Calculations on Ba2Au2SnAs (P-6m2) with PBEsol yield a formation enthalpy of -0.81 eV per atom.